Relaxed structures from a DFT study of N on S's site at the S core of the 30° Shockley partial in ZnS (F-43m)

They can include metastable forms and reference structures, such as a clean host or a free molecule. Learned potentials proposed many of the starting structures, and made any amorphous part.

The defect in the dipole's cell (NS287Zn288, charge -1), relaxed in r2SCAN:
576
Lattice="20.4859 -18.6917 0.9476 19.2474 18.6917 -1.1336 0 0 15.2456" pbc="T T T"
Zn 12.669 9.682 -0.459
Zn 25.906 9.765 -0.526
S 12.694 12.028 -0.453
S 25.909 12.088 -0.482
S 21.549 5.831 -0.372
Zn 17.078 6.547 -0.367
Zn 23.742 6.623 -0.435
S 17.086 8.896 -0.396
S 23.714 8.956 -0.444
Zn 19.288 9.695 -0.394
S 19.311 12.035 -0.37
Zn 14.904 12.808 -0.379
Zn 21.513 12.835 -0.401
Zn 21.622 3.497 -0.295
S 21.558 15.17 -0.335
Zn 17.173 15.942 -0.29
Zn 19.617 0.381 -0.113
Zn 17.573 -2.744 0.09
Zn 24.206 -2.716 0.093
S 15.404 -3.543 0.159
S 28.764 -3.412 0.185
S 13.268 -6.66 0.347
Zn 28.743 -5.771 0.293
Zn 12.665 0.212 0.338
Zn 8.87 -5.825 0.562
S 35.445 -3.543 0.647
Zn 31.023 -2.726 0.575
Zn 11.022 -2.544 0.63
Zn 29.304 0.607 0.57
S 8.871 -3.507 0.66
Zn 4.514 -2.716 0.739
S 4.624 -0.38 0.829
S 37.792 -0.41 0.767
Zn 35.6 0.373 0.82
Zn 9.23 0.25 0.906
Zn 2.446 0.409 0.903
S 31.364 -0.458 0.996
S 35.749 2.711 0.999
Zn 4.839 3.518 1.083
Zn 31.427 3.563 1.138
S 9.327 2.633 1.181
S 31.449 5.887 1.196
Zn 7.12 6.605 1.239
N 11 -0.613 1.3
Zn 27.025 6.672 1.349
S 29.261 2.853 1.381
S 11.555 5.76 1.414
S 27.003 8.991 1.371
Zn 24.802 12.849 1.431
Zn 11.549 3.403 1.465
Zn 24.924 3.511 1.509
S 18.229 5.816 1.544
S 24.849 5.846 1.466
Zn 13.768 6.539 1.491
Zn 20.428 6.599 1.528
S 13.775 8.891 1.454
S 20.405 8.934 1.509
Zn 15.98 9.68 1.505
Zn 22.604 9.724 1.465
S 16.007 12.023 1.526
S 22.605 12.055 1.498
Zn 18.212 12.816 1.539
S 16.108 2.692 1.6
S 22.74 2.721 1.616
Zn 18.301 3.483 1.618
S 18.265 15.155 1.608
Zn 20.471 15.961 1.579
S 20.726 -0.396 1.815
S 27.401 -0.337 1.77
Zn 16.39 0.38 1.802
Zn 22.906 0.39 1.773
S 14.276 -0.489 1.892
S 23.1 -15.947 2.027
S 18.695 -3.511 2.006
S 25.368 -3.475 2.016
Zn 20.883 -2.725 1.975
Zn 27.574 -2.641 2.033
Zn 18.698 -15.18 2.068
S 18.766 -12.845 2.137
S 25.38 -12.833 2.111
Zn 20.968 -12.053 2.102
S 20.991 -9.716 2.123
Zn 23.197 -8.934 2.121
S 23.192 -6.595 2.086
Zn 18.752 -5.84 2.093
Zn 25.402 -5.814 2.113
Zn 14.346 -2.804 2.097
Zn 14.398 -12.056 2.222
S 27.624 -9.735 2.186
Zn 16.584 -8.953 2.174
S 16.562 -6.628 2.157
S 29.85 -6.607 2.219
S 14.39 -9.735 2.256
Zn 29.837 -8.964 2.276
Zn 12.174 -5.973 2.28
S 12.218 -3.686 2.256
Zn 9.962 -8.957 2.399
S 9.953 -6.641 2.447
Zn 32.079 -5.889 2.404
S 32.133 -3.555 2.488
S 5.558 -3.519 2.641
Zn 34.352 -2.762 2.564
Zn 7.748 -2.737 2.561
S 7.791 -0.41 2.658
Zn 38.888 0.392 2.679
S 1.339 -0.39 2.803
S 34.569 -0.428 2.762
Zn 5.661 0.427 2.764
Zn 32.414 0.41 2.84
Zn 34.694 3.514 2.921
S 5.936 2.748 2.996
S 32.503 2.735 3.037
S 11.067 -0.58 3.096
Zn 8.203 3.444 3.063
S 8.223 5.798 3.149
Zn 30.339 6.655 3.106
Zn 28.146 3.622 3.229
S 10.454 8.914 3.25
S 28.129 5.932 3.257
Zn 10.445 6.553 3.304
Zn 25.904 9.762 3.285
S 25.905 12.084 3.324
S 12.775 2.646 3.398
S 26.009 2.75 3.445
S 14.906 5.795 3.41
S 21.547 5.836 3.436
Zn 17.108 6.579 3.445
Zn 23.739 6.626 3.369
S 17.095 8.918 3.415
S 23.713 8.957 3.365
Zn 12.671 9.672 3.356
Zn 19.297 9.706 3.416
S 12.698 12.018 3.368
S 19.311 12.043 3.441
Zn 14.91 12.798 3.436
Zn 21.511 12.838 3.41
S 19.434 2.717 3.538
Zn 14.968 3.455 3.489
Zn 21.621 3.504 3.506
S 21.545 15.172 3.479
Zn 17.18 15.937 3.527
Zn 26.185 0.422 3.575
S 17.454 -0.405 3.746
S 24.021 -0.388 3.704
Zn 13.125 0.325 3.715
Zn 19.623 0.389 3.711
Zn 21.997 -15.165 3.935
S 22.013 -3.493 3.898
Zn 17.596 -2.732 3.913
Zn 24.217 -2.719 3.896
S 19.789 -15.962 3.969
S 22.066 -12.827 4.005
Zn 24.279 -12.049 4.014
S 24.307 -9.705 4.031
Zn 19.884 -8.941 4.031
S 19.867 -6.607 4.005
S 26.531 -6.584 4.036
Zn 22.068 -5.828 3.985
S 15.432 -3.545 4.017
S 28.758 -3.429 4.003
S 15.482 -12.847 4.124
Zn 17.678 -12.058 4.052
S 17.685 -9.727 4.08
Zn 26.522 -8.936 4.081
Zn 15.459 -5.866 4.074
Zn 28.744 -5.795 4.104
Zn 11.083 -2.802 4.064
Zn 13.289 -8.987 4.182
S 13.28 -6.676 4.193
S 11.077 -9.718 4.292
Zn 8.864 -5.834 4.364
S 8.874 -3.511 4.422
Zn 30.996 -2.766 4.368
S 35.453 -3.553 4.466
Zn 8.964 0.348 4.513
Zn 4.496 -2.712 4.56
S 37.817 -0.415 4.596
S 4.577 -0.378 4.657
S 31.213 -0.408 4.707
Zn 2.412 0.415 4.728
Zn 35.645 0.386 4.666
S 35.763 2.72 4.826
Zn 4.83 3.526 4.9
Zn 31.467 3.585 4.942
S 9.356 2.628 4.964
S 31.441 5.893 5.008
Zn 7.122 6.6 5.048
Zn 29.257 0.624 5.067
S 29.253 2.871 5.157
S 11.562 5.74 5.22
Zn 27.018 6.685 5.163
S 27.007 9 5.183
Zn 24.808 12.865 5.238
Zn 11.609 3.363 5.272
Zn 24.892 3.535 5.329
S 24.843 5.861 5.28
Zn 13.769 6.542 5.307
Zn 20.43 6.606 5.339
S 13.776 8.893 5.271
S 20.408 8.94 5.32
Zn 15.983 9.681 5.321
Zn 22.605 9.732 5.275
S 16.009 12.023 5.343
S 22.611 12.063 5.306
S 16.112 2.703 5.416
S 22.724 2.726 5.427
Zn 18.304 3.485 5.432
S 18.235 5.82 5.356
Zn 18.215 12.815 5.355
S 18.267 15.153 5.427
Zn 20.471 15.958 5.399
S 20.724 -0.394 5.634
S 27.314 -0.38 5.569
Zn 16.295 0.371 5.614
Zn 22.899 0.399 5.587
S 14.125 -0.415 5.679
S 23.09 -15.942 5.839
S 18.697 -3.505 5.834
S 25.36 -3.477 5.835
Zn 20.885 -2.724 5.795
Zn 18.712 -15.172 5.887
S 25.378 -12.826 5.921
Zn 20.971 -12.049 5.917
S 20.99 -9.712 5.938
Zn 23.196 -8.932 5.934
S 23.189 -6.593 5.901
Zn 18.753 -5.835 5.912
Zn 25.399 -5.822 5.93
Zn 14.271 -2.743 5.882
Zn 27.58 -2.726 5.87
S 18.768 -12.838 5.954
Zn 14.402 -12.055 6.041
S 27.627 -9.737 5.993
Zn 16.585 -8.948 5.995
S 16.563 -6.623 5.986
S 29.853 -6.607 6.033
S 12.111 -3.549 6.019
S 14.392 -9.737 6.085
Zn 29.841 -8.968 6.089
Zn 12.156 -5.856 6.078
Zn 9.968 -8.939 6.206
Zn 32.079 -5.876 6.211
S 9.955 -6.623 6.252
S 32.121 -3.524 6.287
S 5.589 -3.503 6.438
Zn 34.355 -2.765 6.372
Zn 7.794 -2.696 6.353
S 7.853 -0.381 6.443
S 34.503 -0.419 6.549
Zn 38.896 0.395 6.511
S 1.338 -0.394 6.635
Zn 5.708 0.408 6.556
Zn 32.352 0.423 6.624
Zn 34.691 3.521 6.741
S 5.944 2.742 6.795
S 32.486 2.741 6.846
Zn 8.213 3.423 6.871
S 8.23 5.79 6.949
Zn 30.339 6.667 6.927
Zn 28.119 3.622 7.068
S 28.131 5.923 7.059
Zn 10.451 6.547 7.108
S 10.458 8.911 7.058
Zn 25.897 9.766 7.094
S 25.895 12.083 7.133
S 12.772 2.666 7.229
S 25.991 2.751 7.25
S 14.91 5.801 7.224
S 21.541 5.837 7.249
Zn 23.727 6.634 7.185
S 17.1 8.92 7.229
S 23.707 8.961 7.177
Zn 12.67 9.684 7.167
Zn 19.302 9.707 7.23
S 12.695 12.034 7.176
Zn 14.909 12.805 7.248
Zn 21.519 12.84 7.222
Zn 14.966 3.458 7.307
Zn 21.603 3.506 7.322
Zn 17.112 6.581 7.258
S 19.318 12.044 7.255
S 21.563 15.174 7.289
Zn 17.18 15.94 7.342
S 10.935 -0.535 7.361
Zn 26.151 0.439 7.441
S 19.421 2.715 7.353
S 17.401 -0.399 7.546
S 24.002 -0.393 7.514
Zn 19.577 0.385 7.51
Zn 12.989 0.337 7.622
S 22.004 -3.495 7.718
Zn 17.551 -2.726 7.721
Zn 24.207 -2.725 7.725
S 19.794 -15.961 7.787
Zn 22 -15.163 7.752
S 22.069 -12.826 7.817
Zn 24.281 -12.046 7.828
S 24.309 -9.705 7.842
Zn 19.882 -8.94 7.848
S 19.862 -6.606 7.824
S 26.531 -6.587 7.847
Zn 22.063 -5.831 7.803
S 15.37 -3.506 7.808
S 28.756 -3.439 7.828
S 15.475 -12.841 7.946
Zn 17.675 -12.055 7.869
S 17.682 -9.723 7.9
Zn 26.525 -8.939 7.89
Zn 15.433 -5.831 7.883
Zn 28.747 -5.809 7.923
Zn 13.276 -8.946 7.99
S 13.249 -6.629 7.99
Zn 11.033 -2.714 7.983
S 11.072 -9.709 8.102
Zn 8.852 -5.838 8.172
S 8.844 -3.53 8.236
Zn 30.995 -2.758 8.192
S 35.45 -3.544 8.276
Zn 4.519 -2.712 8.361
S 37.795 -0.41 8.407
Zn 9.134 0.327 8.447
S 4.609 -0.376 8.463
S 31.187 -0.399 8.501
Zn 2.44 0.412 8.542
Zn 35.611 0.382 8.468
S 35.755 2.715 8.634
Zn 4.839 3.523 8.701
S 9.334 2.674 8.799
Zn 31.46 3.59 8.776
S 31.436 5.901 8.824
Zn 7.127 6.601 8.846
Zn 29.25 0.631 8.993
S 29.243 2.879 8.965
S 11.563 5.761 9.035
Zn 27.01 6.687 8.972
S 27.001 9 8.988
Zn 11.58 3.384 9.088
S 24.835 5.861 9.086
Zn 13.77 6.551 9.118
S 13.779 8.903 9.08
S 20.41 8.937 9.135
Zn 15.986 9.687 9.132
Zn 22.607 9.731 9.093
S 22.612 12.062 9.12
Zn 24.809 12.865 9.052
S 16.11 2.706 9.235
S 22.703 2.721 9.234
Zn 24.87 3.537 9.154
S 18.236 5.82 9.171
Zn 20.432 6.603 9.16
S 16.014 12.03 9.153
Zn 18.22 12.82 9.166
S 18.279 15.158 9.237
Zn 20.489 15.962 9.21
Zn 18.301 3.484 9.254
S 20.664 -0.4 9.438
S 27.292 -0.388 9.358
Zn 22.837 0.393 9.389
S 14.135 -0.398 9.54
Zn 16.296 0.374 9.453
S 23.099 -15.944 9.648
S 18.658 -3.5 9.642
S 25.357 -3.483 9.649
Zn 20.853 -2.728 9.607
Zn 18.708 -15.179 9.702
S 25.383 -12.828 9.729
Zn 20.973 -12.056 9.73
S 20.994 -9.72 9.747
Zn 23.199 -8.94 9.748
S 23.191 -6.601 9.711
Zn 18.732 -5.83 9.723
Zn 25.4 -5.828 9.746
Zn 14.247 -2.72 9.715
Zn 27.575 -2.732 9.706
S 18.769 -12.845 9.764
S 27.629 -9.738 9.8
Zn 16.571 -8.93 9.806
S 16.535 -6.602 9.796
S 29.855 -6.615 9.847
Zn 14.39 -12.026 9.86
S 14.371 -9.702 9.9
Zn 29.844 -8.974 9.9
Zn 12.147 -5.851 9.908
S 12.097 -3.553 9.882
Zn 9.962 -8.94 10.021
Zn 32.075 -5.866 10.026
S 9.947 -6.627 10.062
S 32.112 -3.519 10.102
Zn 34.343 -2.76 10.185
Zn 7.797 -2.699 10.165
S 5.59 -3.503 10.254
S 7.862 -0.378 10.278
Zn 38.91 0.388 10.318
S 34.491 -0.419 10.35
Zn 5.721 0.416 10.368
S 1.366 -0.39 10.455
Zn 32.325 0.401 10.485
Zn 34.673 3.513 10.55
S 5.938 2.749 10.607
S 32.477 2.735 10.661
Zn 8.191 3.469 10.676
S 8.223 5.822 10.766
Zn 30.334 6.671 10.753
Zn 28.111 3.637 10.899
S 28.12 5.945 10.86
Zn 10.452 6.552 10.925
S 10.459 8.915 10.876
Zn 25.898 9.754 10.911
S 25.891 12.073 10.947
S 12.757 2.67 11.045
S 25.976 2.75 11.042
S 14.906 5.802 11.036
Zn 23.733 6.62 11.009
S 17.1 8.92 11.041
S 23.707 8.951 10.992
Zn 12.671 9.684 10.98
Zn 19.302 9.709 11.043
S 12.696 12.032 10.985
Zn 21.524 12.844 11.036
Zn 14.948 3.459 11.117
S 21.542 5.826 11.067
Zn 17.108 6.579 11.071
S 19.322 12.046 11.067
Zn 14.908 12.808 11.059
S 21.579 15.179 11.105
Zn 17.176 15.94 11.147
Zn 26.095 0.43 11.216
S 19.417 2.708 11.176
Zn 21.607 3.491 11.152
S 23.942 -0.402 11.288
S 10.956 -0.529 11.399
S 17.367 -0.394 11.405
Zn 19.557 0.376 11.35
S 21.994 -3.507 11.514
Zn 17.53 -2.721 11.543
Zn 24.196 -2.724 11.537
Zn 13.014 0.346 11.486
S 19.799 -15.966 11.597
Zn 22.008 -15.172 11.565
S 22.073 -12.834 11.63
Zn 24.287 -12.058 11.641
S 19.86 -6.616 11.62
Zn 22.059 -5.838 11.608
S 15.341 -3.488 11.647
S 28.762 -3.446 11.635
S 15.474 -12.847 11.743
Zn 17.672 -12.061 11.674
S 17.682 -9.73 11.695
S 24.311 -9.715 11.654
Zn 19.881 -8.948 11.652
Zn 26.527 -8.946 11.701
S 26.532 -6.597 11.659
Zn 15.415 -5.814 11.705
Zn 28.746 -5.802 11.734
Zn 13.264 -8.906 11.819
S 13.22 -6.58 11.847
Zn 11.026 -2.731 11.843
S 11.071 -9.699 11.918
Zn 8.846 -5.852 11.983
Zn 30.998 -2.679 12.009
S 8.838 -3.546 12.05
S 35.448 -3.544 12.083
Zn 4.54 -2.706 12.181
S 37.792 -0.411 12.205
Zn 9.081 0.378 12.232
S 4.683 -0.371 12.315
S 31.112 -0.368 12.296
Zn 35.605 0.377 12.269
Zn 2.491 0.402 12.367
S 35.751 2.713 12.439
Zn 4.848 3.513 12.524
S 9.299 2.7 12.605
Zn 31.389 3.555 12.59
S 31.436 5.883 12.632
S 29.205 2.861 12.731
Zn 7.125 6.603 12.672
Zn 27.026 6.679 12.796
S 27.01 9 12.805
Zn 11.552 3.361 12.9
S 11.556 5.743 12.854
S 24.851 5.847 12.904
Zn 13.762 6.535 12.934
S 13.775 8.889 12.892
S 20.407 8.932 12.946
Zn 15.98 9.68 12.943
Zn 22.605 9.729 12.904
S 22.618 12.063 12.934
Zn 24.818 12.867 12.868
Zn 24.919 3.512 12.989
S 18.224 5.805 12.983
Zn 20.423 6.595 12.971
S 16.009 12.024 12.963
Zn 18.214 12.817 12.975
S 18.27 15.155 13.044
Zn 20.477 15.958 13.014
S 27.15 -0.434 13.062
S 16.075 2.684 13.051
S 22.735 2.716 13.055
Zn 18.274 3.465 13.07
S 20.719 -0.403 13.242
Zn 22.902 0.385 13.223
Zn 16.19 0.349 13.312
S 18.683 -3.514 13.432
Zn 20.871 -2.732 13.41
S 23.109 -15.951 13.465
Zn 18.7 -15.182 13.507
S 25.385 -12.836 13.549
Zn 20.969 -12.06 13.537
S 23.18 -6.612 13.519
Zn 18.745 -5.842 13.524
S 25.334 -3.512 13.454
Zn 27.543 -2.697 13.474
S 13.996 -0.381 13.508
Zn 29.209 0.607 13.488
S 18.766 -12.847 13.571
S 20.988 -9.724 13.556
S 27.627 -9.735 13.619
Zn 16.58 -8.951 13.606
Zn 23.194 -8.947 13.556
S 16.555 -6.627 13.581
Zn 25.388 -5.842 13.553
Zn 14.217 -2.689 13.553
Zn 14.386 -12.057 13.659
S 14.386 -9.734 13.684
Zn 29.84 -8.963 13.713
S 29.852 -6.607 13.66
Zn 9.969 -8.927 13.839
Zn 32.074 -5.861 13.83
Zn 12.116 -5.75 13.776
S 12.027 -3.42 13.84
S 9.947 -6.608 13.884
S 32.119 -3.523 13.902
Zn 7.836 -2.723 13.992
Zn 34.342 -2.746 13.992
S 5.616 -3.496 14.076
Zn 38.895 0.39 14.115
S 1.347 -0.394 14.243
S 8.051 -0.396 14.18
S 34.493 -0.412 14.152
Zn 32.27 0.35 14.246
Zn 5.847 0.393 14.23
S 5.959 2.733 14.43
Zn 34.647 3.496 14.352
S 32.462 2.706 14.462
Zn 8.206 3.454 14.523
S 8.224 5.811 14.59
Zn 30.334 6.656 14.552
Zn 28.2 3.597 14.704
S 28.131 5.924 14.686
Zn 10.445 6.559 14.731
S 10.456 8.918 14.685
S 14.875 5.737 14.848
S 12.659 2.533 14.878
S 26.038 2.72 14.873
Zn 14.874 3.369 14.931
S 19.433 2.71 14.976
S 24.023 -0.391 15.14
Zn 26.241 0.37 15.056
S 17.45 -0.418 15.154
S 22.003 -3.501 15.327
S 19.795 -15.965 15.404
Zn 22.003 -15.17 15.37
S 22.07 -12.832 15.44
S 19.863 -6.615 15.433
Zn 22.063 -5.834 15.418
Zn 17.668 -12.068 15.483
Zn 24.282 -12.051 15.45
S 17.682 -9.735 15.507
S 24.309 -9.71 15.466
Zn 19.88 -8.947 15.463
Zn 26.525 -8.937 15.515
S 26.534 -6.588 15.47
Zn 15.451 -5.86 15.495
S 15.473 -12.859 15.551
Zn 13.282 -8.974 15.597
S 11.075 -9.714 15.725
